First-principles data

| Crystal | System | Theory | Remark | ΔE relative to on-surface N [eV] |
|---|---|---|---|---|
| subsurface interstitial N under the Sc-terminated ScSi(010) surface | axes c < a < b, 1.7 N atoms/nm², most stable site up to 2.15 Å deep | r²SCAN+rVV10 on rescaled rev-vdW-DF2 geometries | the same calculation in rev-vdW-DF2 missed its lab check on pure metals; reference state: run without spin, though it may be magnetic | 0.35 |